Within r2SCAN, SrPt4O8 (space group #166) (remark: doubtful: the cells may be in different spin or electronic states, so their differences needn't come from the stated change) is found to have a mean density of states in a window of roughly ±0.4 eV centred on E_F of 0.685 states/eV per atom. MoWIr4Cd2 (space group #123) was studied in r2SCAN, where its average volume per atom equals 15.8 Å³ per atom. Sb (space group Im-3m) (at 1 GPa) was studied in r2SCAN+SOC, where its mean density of states in a window of roughly ±0.2 eV centred on E_F equals 0.586 states/eV per atom and its average Fermi velocity equals 14.70 10⁵ m/s. YZrNO2 (space group #24) was studied in SCAN+rVV10, where its calculated minimum vertical band gap equals 3.209 eV. Ar (space group #166) was studied in WC (remark: doubtful: it includes the strain energy of another functional's geometry), where its total energy with respect to the face-centered cubic phase equals 2.61 meV/atom. Within PET-OMAD-S (machine-learned potential), Ba5YC6 (space group #12) (-1.5% uniaxial deformation along [010]) is found to have an average volume per atom of 21.8 Å³ per atom. Within r2SCAN+D3(BJ), Ne (space group #225) (under an applied pressure of 4 GPa) is found to have a CBM effective mass of 0.71 mₑ. As measured, Ne (solid, Fm-3m) at ambient pressure has an electron mass of 0.5 m_e (from Wannier series of Xe impurity, impurity exciton spectra). MgPt2Al (space group P4/mmm) (+1% uniaxial strain along [001], other dimensions held) was studied in r2SCAN, where its average nearest-neighbor distance equals 2.668 Å, its minimum first-shell distance around Mg equals 2.844 Å and its longest Mg bond length in the first coordination shell equals 2.907 Å. Within MACE-MPA-0 (machine-learned potential), Mg2ZrSiO6 (space group #146) is found to have a lowest zone-center optical phonon frequency (negative if imaginary) of 197.8 cm-1. Ni5Ge2Si3 (space group #10) (under an applied pressure of 4.5 GPa) was studied in PET-OMat-S (machine-learned potential), where its average volume per atom equals 12.0 Å³ per atom. PdAgF4 (space group C2/m) was studied in r2SCAN, where its mean density of states in a window of roughly ±0.2 eV centred on E_F equals 0.337 states/eV per atom, its G_VRH equals 12.51 GPa, its Hill-averaged Young's modulus equals 35.44 GPa, its Poisson's ratio ν_H in the Hill approximation equals 0.416, its polycrystalline P-wave velocity equals 3.987 km s⁻¹ and its aggregate shear-wave velocity V_S equals 1.509 km s⁻¹. Within SevenNet-0 (machine-learned potential), PtAgCu2 (space group Pmm2) is found to have a bulk modulus of 142 GPa. LaF2I (space group #166) (+1.5% biaxial strain parallel to (0001)) was studied in r2SCAN+D3(BJ), where its strain perpendicular to the (0001) plane equals -0.729 %. Within PBEsol, CaAgZnSi2 (space group #5) is found to have an average volume per atom of 18.0 Å³ per atom. TaNi3AlGa (space group #99) was studied in PET-OMat-S (machine-learned potential), where its G_VRH equals 57.61 GPa, its Hill-averaged Young's modulus equals 155.5 GPa, its Poisson's ratio ν_H in the Hill approximation equals 0.349, its polycrystalline P-wave velocity equals 5.048 km s⁻¹, its aggregate shear-wave velocity V_S equals 2.428 km s⁻¹ and its Debye temperature from elastic constants equals 347.0 K. Within rev-vdW-DF2, ZrVSnSe6 (space group P3m1) is found to have an average volume per atom of 23.8 Å³ per atom. Within HLE17, monoclinic NbTe2 (space group C2/m) (-1% biaxial strain in the (100) plane) is found to have a mean density of states in a window of roughly ±0.2 eV centred on E_F of 0.472 states/eV per atom. Rb2CaZn2S4 (space group #12) was studied in PBEsol, where its a-axis lattice constant equals 15.18 Å, its lattice parameter b equals 3.956 Å, its length of lattice vector c equals 7.713 Å, its density equals 3.570 g cm⁻³, its average nearest-neighbor distance equals 2.587 Å and its lattice angle β of the conventional cell equals 109.2 degrees. Within PBEsol, HfZrMo4O16 (space group #12) (+3% strain along [100], no Poisson relaxation) (remark: doubtful) is found to have a CBM effective mass of 0.91 mₑ. BaIn2O4 (space group #166) was studied in rev-vdW-DF2, where its CBM effective mass equals 0.37 mₑ. C18H16N2S4 (space group #2) was studied in r2SCAN (remark: doubtful), where its hole effective mass m_h* harmonically averaged over directions equals 5.107 mₑ. Within r2SCANh, Mg2Cd5Se7 (space group #160) is found to have a calculated bandgap energy of 1.96 eV. Within r2SCAN, V3Mn4Si (space group #47) (remark: doubtful) is found to have an a-axis lattice constant of 3.091 Å, a lattice parameter b of 4.145 Å, a length of lattice vector c of 8.328 Å, a density of 6.235 g cm⁻³ and an average nearest-neighbor distance of 2.561 Å. MoNi2 (space group #191) was studied in RPA@PBEsol (remark: doubtful: it includes the strain energy of another functional's geometry), where its formation energy equals -0.01 eV/atom.